{"compound": "beta-InSe", "space_group": "P63/mmc", "method": "PBE+D3(BJ)", "V/N [Å^3/atom]": 29.5}